DFT results

DFT-r2SCAN gives Ca<sub>4</sub>ReN<sub>5</sub> (I4, No. 79) a quadrupole coupling size (Re) of 2429 MHz and a highest NQR line (Re) of 729 MHz.